Simulation summary

Crystal, Space group, System, Method, Result
Ti5W4Al, P4/mmm, -, hybrid DFT (HSE06), electronic density of states near the Fermi level (within about 0.2 eV) 0.915 states/eV per atom
Sn2Te3, R-3m, +2.4% biaxial strain in the (0001) plane, TM, electronic density of states near the Fermi level (within about 0.2 eV) 0.530 states/eV per atom
Mn4NiC2As, P-6m2, -0.8% biaxial strain in the (11-20) plane, HISS, electronic density of states near the Fermi level (within about 0.2 eV) 0.377 states/eV per atom; spin polarisation of the electronic states near the Fermi level -19.81 %; maximum atom-resolved spin moment 2.989 Bohr magnetons
Fr2AgCl6, Fm-3m, at 3 GPa, DFT (r2SCAN), electronic density of states near the Fermi level (within about 0.2 eV) 0.396 states/eV per atom